* diamond(001)-2×1, clean, neutral As atom on C's site, 1.01 nm² supercell: r²SCAN+rVV10 (remark: a carrier lies partly on the slab's underside; includes a rearrangement of the surface; the reference's carrier lies at the surface, so it depends on that one's depth) average length of the bonds to the host lattice formed by arsenic in the topmost atomic plane 1.98 Å